PET-OMAD-S (machine-learned potential) run on Sn3Si6C (#44) finished: formation energy = 0.33 eV per atom
HSE06 run on Tl2MnSiS4 (I-42m) finished: mean electron effective mass = 0.30 electron masses
PET-MAD-S 1.6 (machine-learned potential) run on Nb2WAl (P4/mmm) finished: bulk modulus = 163 GPa
HSE06 run on Li4SiGeS6 (#8), (001)-plane biaxial strain: -1.5% finished: volume = 19.2 Å³ per atom
PBEsol+D3(BJ) run on Mg2AgO6Br (#146) finished: density of states within about 0.2 eV of the Fermi level = 0.894 states/eV per atom
r2SCAN run on K3RbMgP2 (#160), constrained to the K3RbCdP2 lattice finished: hole mass (harmonic mean over directions) = 2.481 m_e
r2SCAN run on Ta2RuCo3 (#166) finished: formation energy = -0.06 eV per atom
r2SCAN run on NaInBiH (#186) finished: volume = 26.0 Å³ per atom
PBEsol run on HfZrS3 (C2/m), +2.4% uniaxial strain along [100], other dimensions held finished: density of states within about 0.2 eV of the Fermi level = 0.442 states/eV per atom, energy relative to the unstrained cell = 5.464 meV/atom, uniaxial stress, positive in tension = 3.722 GPa
TASK run on ordered Sn0.125Ge0.125Si0.75 (#82), (100)-plane biaxial strain: +2.4% finished: mean electron effective mass = 0.27 electron masses
r²SCAN+rVV10 run on ReWCr10 (#2) finished: density of states within about 0.4 eV of the Fermi level = 0.750 states/eV per atom
PBEsol run on Ca2ZnGe (Fm-3m) finished: density = 3.917 g/cm³, mean distance to the nearest neighbour = 3.108 Å, lattice constant a = 7.179 Å, mean distance from the Ge site to its 8 nearest neighbours = 3.108 Å
PBEsol run on AuAlSnSe4 (#82) finished: mean electron effective mass = 0.08 electron masses
PBEsol+DMFT run on VSnPtS6 (#156) finished: largest lasting moment of a d shell in the paramagnet = 1.009 μB, largest instantaneous moment of a d shell = 1.950 μB, mass enhancement of the quasiparticles = 1.852
HSE06+D3 run on C4H8N2O2Se (#2), uniaxial strain ε = +1.5% along [010] finished: calculated band gap = 3.43 eV
SevenNet-l3i5 (machine-learned potential) run on MgIn2SiSe6 (#148) finished: shear modulus (Hill average) = 19.97 GPa, Young's modulus (Hill average) = 52.39 GPa, elastic constant C11 = 75.79 GPa, elastic constant C12 = 31.61 GPa, elastic constant C13 = 29.32 GPa, elastic constant C33 = 85.15 GPa
HSE06 run on AgCo4Ni3 (#156), (0001)-plane biaxial strain: -1.5% (remark: doubtful: the run may have ended in a false, metastable or unconverged electronic or spin state) finished: density of states within about 0.2 eV of the Fermi level = 0.251 states/eV per atom, spin polarisation near the Fermi level = -17.44 %, largest spin moment on one atom = 2.147 μB
MS1 run on Au3Ag6In2 (#12) (remark: doubtful: it includes the strain energy of another functional's geometry) finished: formation energy = -0.12 eV per atom
HSE06+D3 run on Al2Si4Se11 (#2) (remark: doubtful: the result may have an error that comes from the set-up or the analysis) finished: mean distance from the Se site to its first shell of neighbours = 2.391 Å
MACE-MPA-0 (machine-learned potential) run on YSc2Se3 (#164) finished: shear modulus (Hill average) = 36.53 GPa, Young's modulus (Hill average) = 93.65 GPa, elastic constant C11 = 118.8 GPa, elastic constant C12 = 38.40 GPa, elastic constant C13 = 58.32 GPa, elastic constant C33 = 96.12 GPa
MACE-MPA-0 (machine-learned potential) run on Fe2Co3Ge (P-3m1) finished: bulk modulus = 210 GPa
PBEsol run on AuCu4 (#139) (remark: doubtful) finished: lattice constant c = 17.27 Å
PET-OMat-S (machine-learned potential) run on BaMg2Au3 (#123) finished: shear modulus (Hill average) = 20.15 GPa, Young's modulus (Hill average) = 53.68 GPa, elastic constant C11 = 63.07 GPa, elastic constant C12 = 39.42 GPa, elastic constant C13 = 46.33 GPa, elastic constant C33 = 108.9 GPa
revTPSS run on tetrabromosilane (SiBr4) (#15), 8 GPa finished: mean electron effective mass = 1.38 electron masses